DFT results

r2SCAN + one-dimensional multiphonon theory with HSE06 coupling gives P on N's site next to interstitial Ga in wurtzite GaN in P63mc (net spin 0 μB at charge +3 and 1 μB at charge +2, in a metastable form at charge +3) (remark: one charge is never the lowest (negative U); the repulsion is overstated; depends on where the coupling is taken; such values missed their lab check badly, and real capture can be far faster) a direct nonradiative multiphonon hole capture cross section at room temperature, initial charge state +2 of 6.9e-20 cm².
HSE06 + one-dimensional multiphonon theory predicts that Os_In in cubic indium(III) oxide (In site with 6 O ligands, mean bond length 2.18 Å, net spin moment 2 μB when the charge is +3 and 3 μB when it is +2, metastable geometry at charge +3) (remark: the carrier changes its orbital on the way; other routes probably dominate; such values missed their lab check badly, and real capture can be far faster) has a σn (direct multiphonon, 300 K, q = +3) of 1.1e-19 cm², a σn (direct multiphonon, 150 K, q = +3) of 1.9e-20 cm², a σn (direct multiphonon, 450 K, q = +3) of 7.2e-19 cm², a direct multiphonon electron capture coefficient at room temperature for the defect in charge state +3 of 2.7e-12 cm³/s and an apparent activation energy for thermally activated electron capture, from σn(T) near 300 K, capture at charge +3 of 0.11 eV.
DD-r2SCAN + one-dimensional multiphonon theory with HSE06 coupling gives the V_O-N_O associate in monoclinic gallium(III) oxide (4-fold Ga-coordinated O site (mean distance 2.01 Å) and 4-fold Ga-coordinated O site (mean distance 2.01 Å), total magnetic moment 1 μB for q = +2 and 0 μB for q = +1, metastable configuration for q = +2) (remark: the host also self-traps holes; from an extrapolated curve; the repulsion is overstated; such values missed their lab check badly, and real capture can be far faster) a direct nonradiative multiphonon hole capture cross section at room temperature, initial charge state +1 of 5.7e-20 cm².
r2SCAN + one-dimensional multiphonon theory with HSE06 coupling predicts that the S_C-Ge_Si associate in 4H-silicon carbide (at h-C and h-Si lattice sites, total magnetization 0 μB for q = +2 and 1 μB for q = +1) (remark: the pair isn't bound at some charges; from an extrapolated curve; near or past the s-wave limit, so it only shows fast capture; such values missed their lab check badly, and real capture can be far faster) has a σn (direct multiphonon, 300 K, q = +2) of 3.3e-13 cm².
HSE06 + one-dimensional multiphonon theory predicts that F_i in α-quartz silica (total spin moment of 1 μB in the 0 charge state and 0 μB in the -1 charge state) (remark: near or past the s-wave limit, so it only shows fast capture; depends on where the coupling is taken; such values missed their lab check badly, and real capture can be far faster) has a direct nonradiative multiphonon hole capture cross section at room temperature, initial charge state -1 of 2.2e-14 cm², a direct nonradiative multiphonon hole capture cross section at T = 150 K, initial charge state -1 of 3.8e-14 cm², a direct nonradiative multiphonon hole capture cross section at T = 450 K, initial charge state -1 of 1.9e-14 cm², a direct multiphonon rate coefficient for hole capture at room temperature into the defect with initial charge q = -1 of 1.3e-07 cm³/s and a thermal activation energy of σp near 300 K, hole capture by the defect in charge state -1 of -0.02 eV.
HSE06 + one-dimensional multiphonon theory predicts that the H_i-Ti_Hf associate in baddeleyite-type hafnia (total spin moment of 0 μB in the -1 charge state and 1 μB in the -2 charge state, with a metastable structure in the -2 charge state) (remark: one charge is never the lowest (negative U); the pair isn't bound at some charges; such values missed their lab check badly, and real capture can be far faster) has a σn (direct multiphonon, 300 K, q = -1) of 6.3e-17 cm², a σn (direct multiphonon, 150 K, q = -1) of 1.7e-17 cm², a σn (direct multiphonon, 450 K, q = -1) of 1.1e-16 cm², a direct multiphonon electron capture coefficient at room temperature for the defect in charge state -1 of 5.9e-10 cm³/s and an apparent activation energy for thermally activated electron capture, from σn(T) near 300 K, capture at charge -1 of 0.04 eV.
DD-r2SCAN + one-dimensional multiphonon theory with HSE06 coupling gives Pd_Al in wurtzite aluminum nitride in P63mc (total spin moment of 1 μB in the -2 charge state and 0 μB in the -3 charge state) (remark: the carrier changes its orbital on the way; such values missed their lab check badly, and real capture can be far faster) a σn (direct multiphonon, 300 K, q = -2) of 8.4e-22 cm².
HISS + one-dimensional multiphonon theory with HSE06 coupling gives Al on Si's site next to interstitial Ni in diamond cubic Si in Fd-3m (net spin 1 μB at charge 0 and 0 μB at charge -1) (remark: other routes probably dominate; depends on where the coupling is taken; such values missed their lab check badly, and real capture can be far faster) a σn (direct multiphonon, 300 K, q = 0) of 9.7e-19 cm².
HISS + one-dimensional multiphonon theory with HSE06 coupling predicts that the H_i-Si_N associate in β-silicon nitride (N site with 3 Si ligands, mean bond length 1.74 Å, net spin moment 1 μB when the charge is -1 and 0 μB when it is -2, metastable geometry at charge -1) (remark: one charge is never the lowest (negative U); the pair isn't bound at some charges; depends on where the coupling is taken; such values missed their lab check badly, and real capture can be far faster) has a σn (direct multiphonon, 300 K, q = -1) of 1.6e-19 cm².
r2SCAN + one-dimensional multiphonon theory with HSE06 coupling gives the V_As-Te_As associate in cubic gallium arsenide (total spin moment of 1 μB in the +1 charge state and 0 μB in the 0 charge state) (remark: one charge is never the lowest (negative U); one vibration describes it poorly; from an extrapolated curve; such values missed their lab check badly, and real capture can be far faster) a direct nonradiative multiphonon hole capture cross section at room temperature, initial charge state 0 of 2.4e-15 cm².
HISS + one-dimensional multiphonon theory with HSE06 coupling gives the V_In-Al_Zn associate in IGZO (InGaZnO4) in P2/m (cation-ordered structure, In site coordinated by 6 O, average distance 2.19 Å, total magnetic moment 1 μB for q = -1 and 0 μB for q = -2) (remark: such values missed their lab check badly, and real capture can be far faster) a σn (direct multiphonon, 300 K, q = -1) of 1.2e-18 cm².
DD-r2SCAN + one-dimensional multiphonon theory with HSE06 coupling gives F on O's site in rutile TiO2 in P42/mnm (net spin 0 μB at charge +1 and 1 μB at charge 0) (remark: depends on the cell's size; from an extrapolated curve; other routes probably dominate; such values missed their lab check badly, and real capture can be far faster) a σn (direct multiphonon, 300 K, q = +1) of 9.5e-17 cm².
HISS + one-dimensional multiphonon theory with HSE06 coupling gives Au on Hf's site in HfZrO4 in Pc (net spin 0 μB at charge -1 and 1 μB at charge -2) (remark: such values missed their lab check badly, and real capture can be far faster) a σn (direct multiphonon, 300 K, q = -1) of 1.8e-20 cm².
r2SCAN + one-dimensional multiphonon theory with HSE06 coupling predicts that vanadium incorporated on the tin sublattice in rutile tin dioxide in P42/mnm (total spin moment of 0 μB in the +1 charge state and 1 μB in the 0 charge state) (remark: other routes probably dominate; such values missed their lab check badly, and real capture can be far faster) has a direct nonradiative multiphonon hole capture cross section at room temperature, initial charge state 0 of 3.8e-18 cm².
DD-r2SCAN + one-dimensional multiphonon theory with HSE06 coupling gives As_O in wurtzite zinc oxide (total spin moment of 1 μB in the +4 charge state and 0 μB in the +3 charge state) (remark: it has rearranged away from the named sites; one charge is never the lowest (negative U); the same atoms are lower as another defect; an unsure charge correction; the repulsion is overstated; such values missed their lab check badly, and real capture can be far faster) a direct nonradiative multiphonon hole capture cross section at room temperature, initial charge state +3 of 1e-22 cm².